Ca4AuAg2 [R-3m], Cd substituting for Ag, 1 in 8 / HSE06 / energy of substitution 0.10 eV
rock-salt HfC [Fm-3m], Pt substituting for Hf, 1 in 16 / PBEsol / energy of substitution 5.07 eV
CaAu<sub>2</sub>In [Fm-3m], cadmium on the gold site (CdAu), 1 in 16 / rMS-RPBEl (remark: doubtful: it includes the strain energy of another functional's geometry) / energy of substitution 0.56 eV
Chevrel-phase Mo<sub>3</sub>S<sub>4</sub>, fluorine on the sulfur site (FS) (4-fold site), 1 in 16 / LDA (remark: doubtful: it includes the strain energy of another functional's geometry) / energy of substitution -0.57 eV
ZrSn<sub>3</sub>S<sub>6</sub>Se<sub>2</sub> [P3m1], arsenic on the selenium site (AsSe) (next to 3 Zr), 1 in 6 / r2SCAN+D3(BJ) / energy of substitution 2.49 eV
Nb4GaC2P [P-6m2], Li substituting for Ga, 1 in 4 / PBEsol / energy of substitution 1.39 eV
NiAs-type scandium monotelluride, lead on the scandium site (PbSc), 1 in 24 / r2SCAN / energy of substitution 2.81 eV
PdTe<sub>2</sub> (palladium ditelluride) [Pa-3], chlorine on the tellurium site (ClTe), 1 in 16 / r2SCAN (remark: doubtful) / energy of substitution -0.09 eV
SrCa<sub>2</sub>Cu<sub>9</sub> [C2/m], silver on the copper site (AgCu) (site 2 of 3), 1 in 27 / SevenNet-0 (machine-learned potential) / energy of substitution 0.03 eV
A15 Ti<sub>3</sub>Ir, rhenium on the iridium site (ReIr), 1 in 8 / r2SCAN / energy of substitution 1.88 eV
SrCaI4 [P2/m], Br substituting for I (next to 1 Ca and 2 Sr), 1 in 16 / r2SCAN+D3(BJ)-ATM / energy of substitution -0.55 eV
LaScIn [P4/nmm], tin on the indium site (SnIn), 1 in 8 / r2SCAN+D3(BJ)-ATM / energy of substitution -0.83 eV
monoclinic gallium sesquisulfide [Cc], lead on the gallium site (PbGa) (site 2 of 2), 1 in 12 / PBEsol / energy of substitution 2.05 eV
tetragonal cesium superoxide, rubidium on the cesium site (RbCs), 1 in 8 / PBEsol / energy of substitution 0.10 eV
ZrCuGe<sub>2</sub> [P4/nmm], nickel on the copper site (NiCu), 1 in 8 / r2SCAN / energy of substitution -0.17 eV
r-BN [R3m], Si substituting for N, 1 in 32 / LDA (remark: doubtful: it includes the strain energy of another functional's geometry) / energy of substitution 9.21 eV